Computed values

r2SCAN+rVV10 run on CuGeAsTe [R3m], neutral Ge vacancy, Ge-rich finished: formation energy E_f = 0.75 eV
r2SCAN run on Sr₂Al₆O₁₁ [Pnnm, #58], neutral O vacancy (V_O), O-rich finished: formation energy E_f = 6.42 eV
r2SCAN run on SrPbSiO₄ [P2₁2₁2₁, #19], neutral Si vacancy (V_Si), Si-rich finished: formation energy E_f = 12.03 eV
r2SCAN run on Hf₂TiO₆ [Pbcn, #60], neutral Hf vacancy (V_Hf), Hf-rich finished: formation energy E_f = 15.92 eV
r2SCAN run on Zn₂Ge₃O₈ [P4₃32, #212], neutral O vacancy (V_O), O-rich finished: formation energy E_f = 4.27 eV
r2SCAN run on Nb₅Ga₃ [I4/mcm, #140], neutral Nb vacancy (V_Nb), Nb-rich finished: formation energy E_f = 2.55 eV
r2SCAN run on La₂TlN [Cmcm, #63], neutral N vacancy (V_N), N-rich finished: formation energy E_f = 3.33 eV
r2SCAN run on InAlN2 [Pna21], neutral N vacancy, N-rich finished: formation energy E_f = 3.05 eV
r2SCAN run on Ti₈C₃N [P6₃mc, #186], neutral N vacancy (V_N), N-rich finished: formation energy E_f = 4.95 eV
r2SCANh run on half-Heusler ThNiSn, neutral Ni vacancy (V_Ni), Ni-rich finished: formation energy E_f = 1.21 eV
r2SCAN run on AgZnInTe3 [Cm], neutral Zn vacancy, Zn-rich finished: formation energy E_f = 1.44 eV
r2SCAN run on Zr₈ON₂ [C2/m, #12], neutral N vacancy (V_N), N-rich finished: formation energy E_f = 4.50 eV